First-principles data

ωB97M-V/C-PCM//B3LYP-D4 predicts that the aqueous cleavage of the P-O bond of PO(OH)2-OPO(OH)2 (a cluster model of phosphosilicate glass) by HF (3 further explicit waters, etchant at 1 mol/L, associative path) (remark: this method missed its lab check; in ωB97M-V/SMD it lies below a neighboring minimum, so is no barrier from that side) has a Gibbs energy of the second transition state relative to the separated reactants (H transfer, 25 °C) of 45.0 kJ/mol.
DD-PBE0 on HSE06 geometries predicts that a carbon atom occupying a silicon lattice site next to a magnesium atom occupying a silicon lattice site in alpha-quartz O$_2$Si [#154] (charge -1, spin 1/2, about C1 symmetry, nucleus: Si with 4 O at 1.60 to 1.66 Å, 1.66 Å from the atom with the most spin) has a net spin on the atom (in its Voronoi cell) of -0.002 electrons.
RPBE gives Al5W [P6322] a lattice constant a of 4.9389 Å and a lattice constant c of 8.9398 Å.
PBEsol on r2SCAN geometries gives interstitial Ru in amorphous SiOCN containing 11% H (charge state +3, E$_F$ at midgap, averaged over the lowest-energy site of each cell) (remark: not checked against measurements; the glass is a bond-switching model) a solution energy (against bulk Ru) of 9.26 eV and a solution energy (against a free Ru atom) of 1.50 eV.
r2SCAN+rVV10 predicts that benzene adsorbed on bare Mo(110) (molecular adsorbate, areal density 0.89 nm⁻²) (remark: this method missed its lab check) has an adsorption energy (negative if bound) of -2.80 eV.
optB88-vdW//rev-vdW-DF2 gives the decomposition of chemisorbed or physisorbed AlClI$_3$ to surface-bound AlClI$_2$ and I on Al/Sc-terminated Al$_3$Sc(111) (remark: this method puts whole depositions too far uphill) a reaction energy (each species adsorbed separately) of -0.76 eV.
a mean-field microkinetic model on r2SCAN+rVV10//rev-vdW-DF2 (worse than guessing on published processes) predicts that WSi$_2$ grown by thermal ALD on Si-terminated tetragonal WSi$_2$(112) with sequential doses of W((CH$_3$)$_3$CN)2(N(CH$_3$)$_2$)2 and then Si$_3$H$_8$ (doses: 10 Pa for 2 s then 100 Pa for 10 s, with 5 s purges) (remark: this model missed its lab check; growth from the precursor alone may be false; the model has no sink for the precursor's carbon, so any that stays limits growth; saturation is unsure, as dense layers rebuild the surface; no growth of WSi2, with solid Si3N4 favoured; that may be false, as this functional puts deposition too far uphill) has a net Si growth per cycle (100 °C) of 0.00 atoms/nm², a net W growth per cycle (100 °C) of 0.00 atoms/nm², a net Si growth per cycle (400 °C) of 0.00 atoms/nm² and a net W growth per cycle (400 °C) of 0.00 atoms/nm².
HSE06 ΔSCF on r2SCAN geometries predicts that a hydrogen interstitial defect in rutile O$_2$Sn (charge +1, atom: O with 1 H at 0.99 Å and 3 Sn at 2.19 to 2.21 Å, 1.0 Å from the defect) (remark: such values missed their lab check) has a core-level O 1s binding-energy shift (relative to the perfect crystal) of 2.60 eV.
HSE06-D3(BJ)//r2SCAN+rVV10 gives the reaction [C2H5O]* + Mo(PhEt)2 → [C2H5O]Mo(PhEt)* + PhEt (Mo(PhEt)2 = bis(ethylbenzene)molybdenum) at a full inhibitor layer of ethanol (bound by EtOH + OH* → C2H5O* + H2O; 5.4 per nm²), less one molecule per cell, on amorphous Al$_2$O$_3$ with 7.2 OH/nm² (in-plane cell area 1.11 nm²) (remark: not checked against measurements; crowded by its periodic images; from a constrained structure, not a true saddle; one patch of a glass that a learned potential made; the slab has a lower form; the top may be a constrained point on the way into the layer) an activation barrier (from the adsorbed state) of 3.18 eV.
PBE0-D3(BJ)//ωB97X-D3(BJ) predicts that the gas-phase ligand exchange MoH2Cp2 + AlI3 → MoHCp2I + AlHI2 (remark: not checked against measurements; the saddle lies below the separated products) has an activation enthalpy at 298 K (from separated reactants, singlet path) of 9.8 kJ/mol.
PBE0-D3(BJ)//ωB97X-D3(BJ) gives gaseous MnI(CO) (name: carbonyliodomanganese) (remark: not checked against measurements; probably a little low, as the bonds to iodine come out too short) an anion vertical detachment energy of 1.64 eV.
HISS predicts that chromium on a lattice site in Si (net spin moment: 2 μB for charge 0, 3 μB for charge -1) (remark: may be a broken-symmetry spin state; such values missed their lab check) has a relaxation energy (charge 0, from the geometry of charge -1) of 0.15 eV, a Huang Rhys factor (charge 0, from the geometry of charge -1) of 9.0, an effective phonon energy (charge 0, along the 0/-1 configuration coordinate) of 17 meV, a relaxation energy (charge -1, from the geometry of charge 0) of 0.14 eV, a Huang Rhys factor (charge -1, from the geometry of charge 0) of 8.8 and an effective phonon energy (charge -1, along the 0/-1 configuration coordinate) of 16 meV.
ωB97M-V/SMD//B3LYP-D4 gives the third transition state in the aqueous cleavage of the Si-O bond of Si(OSiH3)3-OSiH3 (a cluster model of SiO2) by HF with H3O⁺ (3 further explicit waters, etchant at 1 mol/L, its parts already together, associative path; at this point: Si-O breaks) a Si-O Wiberg bond order (bond to the leaving group) of 0.21, an intrinsic atomic orbital charge on the central Si of 1.94 e and an intrinsic atomic orbital charge on the leaving O of -0.85 e.
rev-vdW-DF2 predicts that SiH$_3$F(ads) on the mixed Mo–Si termination of tetragonal MoSi$_2$(110) (remark: this method missed its lab check on binding energies) has a harmonic free energy of adsorption at 10 Pa (200 °C) of -0.21 eV, a harmonic free energy of adsorption at 10 Pa (300 °C) of 0.04 eV and a harmonic free energy of adsorption at 10 Pa (400 °C) of 0.28 eV.
harmonic transition-state theory on optB88-vdW//rev-vdW-DF2 predicts that the elementary step MoOCl$_4$(ads) + Si(ads) → MoOCl$_3$(ads) + SiCl(ads) on the Si-terminated (110) surface of Mo$_5$Si$_3$ (remark: the same calculation in rev-vdW-DF2 missed its lab check on barriers) has a log10 of the forward rate constant in s⁻¹ (200 °C, per site at unit coverages) of 4.3, a log10 of the forward rate constant in s⁻¹ (300 °C, per site at unit coverages) of 5.9 and a log10 of the forward rate constant in s⁻¹ (400 °C, per site at unit coverages) of 7.0.
HSE06 predicts that an O vacancy with added H near the interface of amorphous Al2O3 on bixbyite In2O3(001) (4.7 Å into the bixbyite In2O3 from interface 1) (remark: one site in one model; the passivant doesn't stay bonded at the defect; its depth differs with its charge; not checked against measurements) has a passivation reaction energy (negative if exothermic) exchanging atoms with H2 molecules (Fermi level at mid-gap of bixbyite In2O3) of -1.04 eV.
r2SCAN-D4//ωB97X-D3(BJ) predicts that the gas-phase reaction of PtCl₂(CO) with N₂H₄ giving the oxidative-addition product Pt(NH₂)₂Cl₂(CO) (remark: the same calculation in ωB97M-V missed its lab check on activation energies; spin-contaminated) has an activation enthalpy at 298 K (from separated reactants, singlet path) of 9.7 kJ/mol.
PBEsol predicts that the [-111] symmetric tilt grain boundary Σ67(972) in FCC Ir (remark: the same calculation in r2SCAN missed its lab check) has a grain boundary energy of 2.071 J/m².
RPBE predicts that Pd2B [Pnnm] (remark: not checked against measurements) has an electron-phonon coupling constant λ of 0.317, a transport electron-phonon coupling constant λ_tr (along a) of 0.320, a transport electron-phonon coupling constant λ_tr (along b) of 0.341, a transport electron-phonon coupling constant λ_tr (along c) of 0.350 and a logarithmic average phonon energy ω_log of 13.6 meV.
rev-vdW-DF2 gives CCHC/Rh(211) a shortest bond from adsorbate C to surface Rh of 1.95 Å, a longest C-C bond length within the adsorbate of 1.46 Å and a C-H bond length within the adsorbate of 1.10 Å.
CCSD(T)//ωB97X-D3(BJ) predicts that cleavage of the SbH(NH$_2$)–H bond in gas-phase SbH$_2$(NH$_2$) (remark: not checked against measurements) has a bond dissociation energy at 0 K of 2.70 eV.
r2SCAN+rVV10 gives a free-standing (111) film of 5 cation layers cut from polar orthorhombic (Pca21) Hf0.5Zr0.5O2 (polar axis c, Hf and Zr in alternate planes, with 4 HF taken up on each face per 45 Å² cell) (remark: not checked against measurements) a mean cation Bader charge in cation layer 1 (counted from the polarization's positive face) of 2.70 e, a mean cation Bader charge in cation layer 2 (counted from the polarization's positive face) of 2.67 e, a mean cation Bader charge in cation layer 3 (counted from the polarization's positive face) of 2.68 e, a mean cation Bader charge in cation layer 4 (counted from the polarization's positive face) of 2.67 e and a mean cation Bader charge in cation layer 5 (counted from the polarization's positive face) of 2.72 e.
rev-vdW-DF2 predicts that an ordered monolayer of the alkyne C10H18 (R-C≡CH → RCC* + ½ H2, R = octyl) on clean copper (111) surface (5.21 × 10¹⁴ molecules/cm², 2 per cell) (remark: this kind of calculation missed its lab check; such tilts were far too large) has a mean tilt of the tails from the surface normal of 30 degrees.
LC-ωPBE-D3(BJ)/SMD//B3LYP-D4 predicts that the aqueous-phase reaction between NH$_2$OH and SiH(SiH$_3$)$_3$ forming SiH(ONH$_2$)(SiH$_3$)$_2$ and SiH$_4$ (undissociated species, c = 1 mol/L, pure H2O as implicit solvent only) (remark: checked against only a few measurements) has a Gibbs energy of reaction at 25 °C of -37.6 kJ/mol.